DFT results

| Crystal | Space group | Method | Energy of formation [eV per atom] |
|---|---|---|---|
| WTi2Si2 | #127 | AM05 | -0.8 |